Computed values

MACE-MPA-0 (machine-learned potential) gives tetragonal Ca₂MgHgAs₄ (I-4m2) an energy of formation of -0.61 eV per atom.